α-Ga2O3 (R-3c) with Cl on 2.08% of the O sites (1.3×10²¹ cm⁻³) (periodic array of neutral dopants, at the undoped r2SCAN lattice, no spin-orbit coupling) was studied in LAK on r2SCAN geometries (remark: the same calculation in HSE06 missed its lab check), where its optical effective mass m*_opt from rigidly filling the undoped host's conduction band with as many electrons equals 0.438 m₀ and its unscreened plasma frequency ħω_p (rigid-band model of the undoped host, same electron density) equals 2.02 eV. Within LAK on r2SCAN geometries, GaP (F-43m) with 6.25% of the Ga atoms replaced by Mg (1.5×10²¹ cm⁻³) (regularly spaced neutral dopants, constrained to the pristine r2SCAN cell, no SO coupling) (remark: the same calculation in HSE06 missed its lab check) is found to have an optical m* (undoped host, RBA, same hole density p) of 0.510 m₀ and an unscreened plasmon energy of the undoped host at matched hole density in the rigid-band approximation (RBA) of 2.04 eV. GaP (F-43m) with 6.25% of the Ga atoms replaced by Zn (1.5×10²¹ cm⁻³) (regularly spaced neutral dopants, constrained to the pristine r2SCAN cell, no SO coupling) was studied in r2SCAN (remark: the same calculation in HSE06 missed its lab check), where its optical m* (undoped host, RBA, same hole density p) equals 0.483 m₀ and its unscreened plasmon energy of the undoped host at matched hole density in the rigid-band approximation (RBA) equals 2.10 eV. BAs (F-43m) with 6.25% of the As atoms replaced by Ge (2.3×10²¹ cm⁻³) (regularly spaced neutral dopants, constrained to the pristine r2SCAN cell, no SO coupling) was studied in LAK on r2SCAN geometries (remark: the same calculation in HSE06 missed its lab check), where its optical m* (undoped host, RBA, same hole density p) equals 0.388 m₀ and its unscreened plasmon energy of the undoped host at matched hole density in the rigid-band approximation (RBA) equals 2.85 eV. Within LAK on r2SCAN geometries, 3C-SiC (F-43m) with Se on 3.12% of the Si sites (1.5×10²¹ cm⁻³) (periodic array of neutral dopants, at the undoped r2SCAN lattice, site symmetry -43m, no spin-orbit coupling) (remark: the same calculation in HSE06 missed its lab check; another form is close in energy, and other methods may prefer it) is found to have an optical effective mass m*_opt from rigidly filling the undoped host's conduction band with as many electrons of 0.419 m₀ and an unscreened plasma frequency ħω_p (rigid-band model of the undoped host, same electron density) of 3.15 eV. 2H-WSe2 (P63/mmc) with a substitutional Zr_W density of 6.7×10²⁰ cm⁻³ (4.17% of the W sublattice) (bulk layered material, ordered neutral dopants, lattice constants fixed at pristine r2SCAN+rVV10 values, SOC neglected) was studied in LAK on r2SCAN+rVV10 geometries (remark: the same calculation in HSE06 missed its lab check), where its optical m* (undoped host, RBA, same hole density p) equals 0.839 m₀ and its unscreened plasmon energy of the undoped host at matched hole density in the rigid-band approximation (RBA) equals 1.49 eV. 2H-WSe2 (P63/mmc) with a substitutional P_Se density of 3.2×10²⁰ cm⁻³ (1% of the Se sublattice) (bulk layered material, ordered neutral dopants, lattice constants fixed at pristine r2SCAN+rVV10 values, SOC neglected) was studied in r2SCAN on r2SCAN+rVV10 geometries (remark: the same calculation in HSE06 missed its lab check; the sampled k-points may miss some valleys), where its m*_opt (undoped host + jellium, same hole concentration) equals 0.858 m₀ and its unscreened plasma frequency ħω_p (undoped host, same hole density, compensating jellium) equals 0.720 eV. InAlP2, P-4m2 phase, with 6.25% of P replaced by S (1.4 × 10^21 cm^-3) (ordered alloy supercell, periodic charge-neutral doping, pristine r2SCAN lattice constants, SOC not included) was studied in TASK on r2SCAN geometries (remark: the same calculation in HSE06 missed its lab check), where its optical effective mass m*_opt from rigidly filling the undoped host's conduction band with as many electrons equals 0.455 m₀ and its unscreened plasma frequency ħω_p (rigid-band model of the undoped host, same electron density) equals 2.03 eV.